Calculated properties

crystal & symmetry & functional & result \\
\hline
D022 Ni$_{3}$V & - & OFR2 & V spin moment 0.00 Bohr magnetons; Ni spin moment 0.00 Bohr magnetons \\
rock salt vanadium(III) nitride & Fm$\bar{3}$m, no. 225 & PBE+U & V spin moment 1.37 Bohr magnetons \\
cubic Laves phase HfV$_{2}$ & - & revPBE+D3 & V spin moment 0.00 Bohr magnetons \\